{"compound": "Ta₃Nb₃V₂Ir₈Ge₈", "space_group": "Pmm2", "method": "Meep, on r²SCAN with the gap of HSE06", "wire-grid extinction ratio (ER) at λ = 365 nm [dB]": 52.9, "wire-grid polarizer transmittance at 365 nm [%]": 55}
{"compound": "Y₃Zn₂Al₂Si₄As", "space_group": "R3m", "method": "Meep, on r²SCAN", "wire-grid extinction ratio (ER) at λ = 365 nm [dB]": 38.7, "wire-grid polarizer transmittance at 365 nm [%]": 63}
{"compound": "Sc₃TiRh₄AsTe₃", "space_group": "P4̄2m", "system": "gap: HSE06, wavelength: 365, period: 100, width: 30, height: 150", "method": "Meep, on r²SCAN with the gap of HSE06", "wire-grid extinction ratio (ER) at λ = 365 nm [dB]": 48.5, "wire-grid polarizer transmittance at 365 nm [%]": 60}
{"compound": "SrOs₃RhB₄", "space_group": "P2", "method": "Meep, on r²SCAN", "wire-grid extinction ratio (ER) at λ = 365 nm [dB]": 34.9, "wire-grid polarizer transmittance at 365 nm [%]": 64}